{"compound": "SnPtTe4", "system": "two-dimensional (2D) nanosheet", "method": "RPBE", "electron affinity [eV]": 4.7}
{"compound": "Ge2SSe", "system": "sheet, +2% biaxial strain in its plane", "method": "HSE06@PBE", "electron affinity [eV]": 3.2}
{"compound": "BiSbSTe2", "system": "two-dimensional (2D) nanosheet, strained -1% along both in-plane axes", "method": "revPBE", "electron affinity [eV]": 4.2}
{"compound": "CrSnTe3", "system": "two-dimensional (2D) nanosheet", "method": "LDA", "electron affinity [eV]": 4.9}